When the O atom (of those within 4 Å) whose 1s level changes most at an O vacancy (charge +2) in InGaZnO₄ quenched into the amorphous state at 3 K ps⁻¹ is calculated with LAK with a full core hole on r2SCAN geometries (remark: such values missed their lab check; a learned potential made the glass; some sites aren't minima in HSE06; some sites include a lasting rearrangement of the glass), the change in centroid energy of an atom's O K-edge absorption on introducing the defect, average of 16 sites is -0.09 eV, the defect-induced shift of the O K-edge XAS centroid for the same atom (lowest of 16 sites) is -0.56 eV, the shift in the centre of gravity of the O K-edge absorption with respect to the same atom in the absence of the defect, maximum across 16 sites is 0.20 eV and the 1σ spread in the O K-edge centroid shift across 16 sites is 0.22 eV. We ran LAK with a full core hole on r2SCAN geometries on the O atom (of those within 4 Å) whose 1s level changes most at an O vacancy (charge 0) in amorphous multicomponent oxide with In, Ga and Zn cations in a mole ratio of 4:2:3 (remark: such values missed their lab check; a learned potential made the glass; some sites may ionize in a larger cell; some sites include a lasting rearrangement of the glass) and found that its change in centroid energy of an atom's O K-edge absorption on introducing the defect, average of 15 sites is -0.01 eV, its defect-induced shift of the O K-edge XAS centroid for the same atom (lowest of 15 sites) is -0.20 eV, its shift in the centre of gravity of the O K-edge absorption with respect to the same atom in the absence of the defect, maximum across 15 sites is 0.40 eV and its 1σ spread in the O K-edge centroid shift across 15 sites is 0.18 eV. We ran LAK with a full core hole on r2SCAN geometries on a hydroxyl's O at interstitial H (charge +1) in amorphous multicomponent oxide with In, Ga and Zn cations in a mole ratio of 2:1:2 (remark: such values missed their lab check; a learned potential made the glass; some sites aren't minima in HSE06; some sites include a lasting rearrangement of the glass) and found that its change in centroid energy of an atom's O K-edge absorption on introducing the defect, average of 14 sites is 1.00 eV, its defect-induced shift of the O K-edge XAS centroid for the same atom (lowest of 14 sites) is 0.60 eV, its shift in the centre of gravity of the O K-edge absorption with respect to the same atom in the absence of the defect, maximum across 14 sites is 1.47 eV, its 1σ spread in the O K-edge centroid shift across 14 sites is 0.24 eV, its change in centroid energy of an atom's O K-edge absorption on introducing the defect, averaged over the 3 sites with a first coordination shell of 2 In and 1 Zn is 1.22 eV and its change in centroid energy of an atom's O K-edge absorption on introducing the defect, averaged over the 3 sites with a first coordination shell of 1 In and 1 Zn is 0.87 eV. When the O atom (of those within 4 Å) whose 1s level changes most at an O vacancy (charge 0) in amorphous In-Ga-Zn oxide (In:Ga:Zn = 1:2:1) is calculated with r2SCAN with half a core hole (remark: such values missed their lab check; a learned potential made the glass; some sites include a lasting rearrangement of the glass), the change in centroid energy of an atom's O K-edge absorption on introducing the defect, average of 16 sites is -0.06 eV, the defect-induced shift of the O K-edge XAS centroid for the same atom (lowest of 16 sites) is -0.44 eV, the shift in the centre of gravity of the O K-edge absorption with respect to the same atom in the absence of the defect, maximum across 16 sites is 0.74 eV, the 1σ spread in the O K-edge centroid shift across 16 sites is 0.27 eV, the change in centroid energy of an atom's O K-edge absorption on introducing the defect, averaged over the 4 sites with a first coordination shell of 2 Ga and 1 Zn is -0.19 eV and the shift of the centroid of the O K-edge absorption (relative to the same atom without the defect, mean over the 4 sites where it's bonded to 1 In, 1 Ga and 1 Zn) is 0.20 eV.